| Crystal | Space group | Functional | Remark | E_f [eV atom⁻¹] |
|---|---|---|---|---|
| ordered Cd₀.₂₅Zn₀.₇₅Se | Pm | r²SCAN | - | -0.81 |
| ordered ZnIn₀.₅Al₁.₅O₄ | R3̄m | r2SCAN+D3(BJ)-ATM | doubtful: it includes the strain energy of another functional's geometry | -2.59 |
| YHSSe | P2₁/m | MACE-MPA-0 (machine-learned potential) | - | -1.29 |
| Pt5SiP | P4/mmm | rMS-RPBEl | doubtful: it includes the strain energy of another functional's geometry | -0.35 |
| cadmium zirconium oxide CdZrO₃ | Pnma | r2SCAN-L | doubtful: it includes the strain energy of another functional's geometry | -2.66 |
| niobium cobalt silicide NbCoSi | F4̄3m | PBEsol | - | -0.70 |
| Ga₃BP₄ | P4̄m2 | TM | - | -0.21 |
| YCu3As2 | P-3m1 | revTPSS | doubtful: it includes the strain energy of another functional's geometry | -0.53 |
| HfZrCN | Pmma | OFR2 | - | -1.43 |
| TaB2F8 | C2/m | rev-vdW-DF2 | - | -2.28 |
| intermetallic IrAg₃ | Pm3̄m | r2SCAN-L | - | 0.37 |
| MgScIrGe | F-43m | MS0 | - | -0.53 |
| yttrium lutetium tungsten oxide Y₃Lu₃WO₁₂ | R3 | WC | doubtful: it includes the strain energy of another functional's geometry | -3.51 |
| L21 MnCo₂Sb | - | optB86b-vdW | - | -0.05 |
| magnesium mercury zinc selenide Mg₂HgZn₃Se₆ | P3m1 | r²SCAN | - | -0.93 |
| intermetallic SrLiIn₄Pd₂ | Immm | r²SCAN | - | -0.61 |